1. AgF8Zn3 in Cm, no. 8: DFT (r2SCAN) elastic constant (C11) 74.2 GPa, elastic constant (C12) 35.9 GPa, elastic constant (C13) 22.8 GPa, elastic constant (C22) 116 GPa, elastic constant (C23) 17.7 GPa, elastic constant (C33) 85.5 GPa
2. GaNi6Te2 in I4mm, no. 107: DFT (r2SCAN) mean Bader charge (Ni) -0.05 e, mean Bader charge (Ga) 0.42 e, mean Bader charge (Te) -0.06 e